Simulation summary

compound; space group; method; result
parakeldyshite (Na2ZrSi2O7); -; r2SCAN; "stiffness coefficient c45 8.1 GPa; stiffness coefficient c46 23.4 GPa; stiffness coefficient c56 -17.3 GPa"
C12H8CdN8S2; P-1; r2SCAN+rVV10; "average QTAIM charge of Cd 1.29 e; average QTAIM charge of C 0.50 e; average QTAIM charge of N -1.09 e; average QTAIM charge of H 0.13 e; average QTAIM charge of S 0.17 e"
Li8 Lu1 O6; R-3; r2SCAN; "average atomic basin volume of lithium from Bader analysis 2.9 Å³; average atomic basin volume of lutetium from Bader analysis 11.2 Å³; average atomic basin volume of oxygen from Bader analysis 17.0 Å³"
ordered Cs0.5Rb0.5YbBi; P4mm; HSE06; "calculated lowest direct bandgap 1.39 eV; calculated E_gap with SO coupling 0.89 eV; calculated minimum direct band gap with spin-orbit coupling 0.89 eV"